| crystal | space group | system | experiment | theory | remark | result |
|---|---|---|---|---|---|---|
| Na<sub>3</sub>Zn<sub>2</sub>P<sub>3</sub> | P-1, No. 2 | spin-unpolarized | - | r²SCAN | - | enthalpy of formation -0.51 eV per atom |
| Nd3Mn3Fe8B4 | P6/mmm | - | - | r²SCAN | 4f levels left out | calculated bandgap 0.00 eV |
| Ca<sub>3</sub>GeS<sub>5</sub> | Pnma, No. 62 | - | - | r²SCAN | - | cell volume per atom 23.1 Å^3/atom |
| Cs5Ca10Br2Cl2F21 | Cmcm | - | - | r²SCAN | - | calculated bandgap 5.02 eV |
| Al<sub>3</sub>B<sub>2</sub> | Cmmm, No. 65 | - | - | r²SCAN | - | cell volume per atom 11.2 Å^3/atom |
| RbCoO2 | C2/c | - | - | r2SCAN+U | - | incompressibility 48 GPa |
| CrSnF<sub>7</sub> | P2/c, No. 13 | - | - | r2SCAN+U+rVV10 | - | enthalpy of formation -2.80 eV per atom |
| Cr<sub>2</sub>Si<sub>5</sub>O<sub>12</sub> | P1, No. 1 | - | - | r2SCAN+U | - | energy relative to the most stable decomposition products 89 meV per atom |
| Zn<sub>5</sub>In<sub>2</sub>O<sub>8</sub> | P2/m, No. 10 | - | - | the learned potential PET-MAD, at its own relaxed structure and not DFT's | - | V<sub>0</sub> (MLIP-relaxed structure) 12.43 Å^3/atom; MLIP formation energy (MLIP-relaxed structures) -1.686 eV per atom; formation energy with respect to competing phases, with relaxations and energies from the same ML interatomic potential 39 meV per atom |
| Cu<sub>4</sub>MgO<sub>3</sub> | Ima2, No. 46 | - | - | r²SCAN | - | ρ 6.17 g/cm^3; crystal binding energy relative to isolated atoms 4.24 eV per atom |
| CuGeTe<sub>2</sub> | I-42d, No. 122 | - | - | HSE | - | calculated bandgap 0.00 eV |
| SrTh<sub>2</sub>H<sub>6</sub> | P4/nmm, No. 129 | - | - | the RPA on the volume (on r2SCAN's orbitals) | - | V<sub>RPA</sub> 13.73 Å^3/atom |
| Ti<sub>7</sub>CrGa<sub>4</sub> | P6<sub>3</sub>/mmc, No. 194 | - | - | r²SCAN | - | ρ 5.79 g/cm^3; energy relative to the most stable decomposition products 52 meV per atom; crystal binding energy relative to isolated atoms 4.37 eV per atom; DOS(E<sub>F</sub>) 0.40 per eV per atom |
| Lu<sub>5</sub>Cu<sub>3</sub>O<sub>12</sub> | Pc, No. 7 | - | - | r2SCAN+U | - | shear elastic modulus 66 GPa; Young's modulus E 173 GPa |
| anatase-type zirconium dioxide | - | - | ZrO2 (monoclinic, P21/c): shear modulus = 96.3 GPa (polycrystal, 298 K); ZrO2 (phase not stated): Young's modulus = 210 GPa (approximate) | r²SCAN | - | shear elastic modulus 39.5 GPa; Young's modulus E 111 GPa |
| Ga(CO<sub>3</sub>)F | Pnnm, No. 58 | - | - | r2SCAN+rVV10 | - | ρ 3.74 g/cm^3; energy relative to the most stable decomposition products 40 meV per atom; crystal binding energy relative to isolated atoms 5.26 eV per atom |